| Crystal | Space group | Method | Remark | net magnetic moment μ [Bohr magnetons per atom] |
|---|---|---|---|---|
| Ba3Zn3N4 | C2/m | DFT (r2SCAN) | - | 0.00 |
| Be3Sb2P4 | P2_1/c | r2SCAN+rVV10 | - | 0.00 |
| Al2SiSe | I-42d | DFT (r2SCAN) | - | 0.00 |
| SrLa2MnO6 | Cc | r2SCAN+U | - | 0.00 |
| Ni2Pd3Cu2Ag | P-4m2 | DFT (r2SCAN) | - | 0.28 |
| BaMnSbSe4 | C2 | DFT (r2SCAN) | - | 0.00 |
| NbFe2Au7 | P4/nmm | DFT (r2SCAN) | the magnetic order is undecided | 0.55 |
| Mg3NbO5 | P1 | DFT (r2SCAN) | - | 0.00 |
| LuVN2 | R-3m | DFT (r2SCAN) | - | 0.00 |
| Hf2GeN4 | P4122 | DFT (r2SCAN) | - | 0.00 |
| AlTi3O6 | P2/c | DFT (r2SCAN) | - | 0.00 |
| AuWSe3 | P2_1/m | r2SCAN+rVV10 | - | 0.00 |
| LiMnSe2 | I4_1/amd | DFT (r2SCAN) | - | 1.00 |
| LaAu2O | P4/nmm | DFT (r2SCAN) | the magnetic order is undecided | 0.09 |
| Hf2N2S | Immm | hybrid DFT (HSE06) | - | 0.00 |
| CsBeVS3 | P2_1/m | DFT (r2SCAN) | - | 0.00 |
| V3CS2 | P63/mmc | DFT (r2SCAN) | - | 0.00 |
| TaBF8 | P21 | r2SCAN+rVV10 | - | 0.00 |
| Zn3NiFe8O16 | C2 | r2SCAN+U | - | 0.00 |
| Th3SbAs3 | P4/nmm | r2SCAN+rVV10 | - | 0.00 |
| BaCo2O4 | Cmc2_1 | DFT (r2SCAN) | - | 0.00 |
| MoNiP2 | P-3m1 | r2SCAN+rVV10 | - | 0.00 |
| Ra2TiO4 | P21/c | hybrid DFT (HSE06) | - | 0.00 |
| CuO | C2/c | r2SCANh | - | 0.00 |
| YIr2O6 | P-31m | DFT (r2SCAN) | - | 0.00 |
| Na4CdO3 | I-4m2 | r2SCAN+rVV10 | - | 0.00 |
| Ge2WO5 | P2_1 | DFT (r2SCAN) | - | 0.00 |
| Cu5InSe4 | Pmc2_1 | r2SCAN+rVV10 | - | 0.00 |
| CuFeHf2O6 | P-31m | r2SCAN+U | the magnetic order is undecided | 0.50 |
| Ba2V2Se5 | P-1 | DFT (r2SCAN) | the magnetic order is undecided | 0.33 |
| Sc2TiO5 | Pmmn | r2SCAN+rVV10 | - | 0.00 |
| Ti2Co3IrIn2 | Pn-3m | DFT (PBEsol) | - | 0.26 |